{"compound": "zirconium-alloyed rutile TiO₂ containing 1 Zr in place of Ti per 8 formula units", "system": "(001) film, -2% biaxial strain, space group C2/m, ideal rutile axes with a ≤ b", "method": "PBEsol on r²SCAN+rVV10 geometries", "remark": "this method missed its lab check", "electronic dielectric constant along a": 7.10, "high-frequency dielectric constant along b": 7.10, "high-frequency dielectric constant along c": 8.14}
{"compound": "tetragonal HfO₂ (P42/nmc)", "system": "under no external stress", "method": "DFT (PBEsol)", "remark": "the same calculation in r2SCAN+rVV10 missed its lab check; functionals disagree widely", "mean static dielectric constant at fixed strain": 85.4, "smallest principal value of ε_r^S (static)": 17.9, "intermediate principal value of the clamped static dielectric tensor": 116.2, "highest principal static k value at fixed strain": 122.2}
{"compound": "cubic GaAs", "system": "boron at the arsenic position (B_As), q = -2", "method": "r²SCAN + T-matrix", "remark": "not checked against measurements; the defect's scattering is probably a little low; a weak resonance can come from the cell's size", "resonance frequency for phonon scattering [THz]": 3.6}
{"compound": "the gas-phase dissociation AlMe2(vinyl)⁺ → AlMe(vinyl)⁺ + CH3", "method": "ωB97M-V//ωB97X-D3(BJ)", "remark": "not checked against measurements", "dissociation energy D_0 [eV]": 0.88}
{"compound": "gaseous Mo(NCMe)2", "system": "name: bis(acetonitrile)molybdenum", "method": "ωB97M-V//ωB97X-D3(BJ)", "ground-state multiplicity": 5}
{"compound": "monoclinic Ru₂La₅", "space_group": "C2/c, No. 15", "system": "structure optimized with r2SCAN, axes chosen so that a > c > b", "method": "DFT (r2SCAN)", "constant-mean-free-path ρλ (harmonic mean over the three principal axes) [×10⁻¹⁶ Ω m²]": 29.4}
{"compound": "a-Ga₂O₃", "system": "O atom (bonded to 3 Ga at 1.86 to 1.95 Å) (the 3rd highest in coupling of 3 such), melt-quench model no. 1, without defects", "method": "r²SCAN with semicore states", "remark": "such values missed their lab check; a learned potential made the glass", "oxygen-17 quadrupolar coupling C_Q [MHz]": 4.99}
{"compound": "splitting of the Si–O linkage of Si(OSiH₃)₂(NH₂)-OSiH₃ (a molecular model of silicon oxynitride) by the F⁻ anion in aqueous media", "system": "1 M etchant, 3 more waters treated explicitly, associative channel", "method": "ωB97M-V/SMD//B3LYP-D4", "remark": "this method missed its lab check", "relative Gibbs energy of the pre-reactive complex (25 °C, separated reactants as zero) [kJ mol⁻¹]": 41.4, "Gibbs free energy of the intermediate (adduct) relative to the separated reactants at 25 °C [kJ mol⁻¹]": 25.3, "ΔG‡(TS2) with respect to the separated reactants for Si–O bond scission at 25 °C [kJ mol⁻¹]": 71.8, "G_rel of the product complex (25 °C, reference: infinitely separated reactants) [kJ mol⁻¹]": 7.6}
{"compound": "w-AlN", "system": "germanium at the aluminum position (Ge_Al), lowest-energy configuration for each charge state", "method": "DFT (r2SCAN)", "remark": "not checked against measurements", "min eig(P_ij), elastic dipole tensor, q = -1, E_F − E_VBM = 0 (positive for expansion) [eV]": 11.7, "median eigenvalue of P_ij for q = -1 and E_F = E_v (positive = lattice expansion) [eV]": 11.7, "P_1 in the -1 charge state for E_F = E_v (elastic dipole principal values ordered P_1 ≥ P_2 ≥ P_3, positive for dilatation of the crystal) [eV]": 12.8}
{"compound": "bond scission in CH₃C(CH₂)CH₃* yielding CH₃C(CH)CH₃* + H* on hexagonal MoSi₂(10-11) terminated by Si atoms", "method": "optB88-vdW//rev-vdW-DF2", "remark": "the same calculation in rev-vdW-DF2 missed its lab check", "E_a from the adsorbed reactant [eV]": 0.76, "energy of the activated complex relative to the reactant in the gas phase [eV]": -0.55}
{"compound": "a-InGaZnO₄ cooled at a rate of 270 × 10¹² K/s", "system": "O atom (neighbours Ga at 1.89 Å (which has 4 O), Zn at 2.00 Å (3 O), In at 2.10 Å (6 O); 3.55 Å from the defect) at an O vacancy holding one H (charge -1; as H on metal; the missing O was bonded to 2 In and 2 Zn; nearest metals Zn at 1.8 Å, In at 2.1 Å, Zn at 2.1 Å, In at 2.4 Å and Ga at 3.3 Å)", "method": "DFT (r2SCAN)", "remark": "such values missed their lab check; a learned potential made the glass; it may ionize in a larger cell; metals trap two of the electrons, and in HSE06 such forms are almost never as stable as charge +1", "oxygen-17 quadrupolar coupling C_Q [MHz]": -4.11, "quadrupolar asymmetry parameter η_Q": 0.64}
{"compound": "amorphous SiO2 with 4.1 OH per nm²", "system": "etch step (*O)2SiF2 + HF(g) → (*O)SiF3 + *OH (HF breaking the Si-O back bond; once the site has reacted with 1 HF), at a site where one Si atom starts bonded to F at 1.57, F at 1.58, O at 1.59, O at 1.61 Å, 1.45 nm² cell", "method": "ωB97M-V//r²SCAN+rVV10 with a CCSD(T) cluster correction", "remark": "not checked against measurements; one patch of a glass that a learned potential made; one site of one small amorphous model; the surface is metastable, as it has a lower form", "initial-state adsorption energy E_ads (negative values indicate binding) [eV]": -0.59, "energy of the product relative to the separated reactants [eV]": -0.60}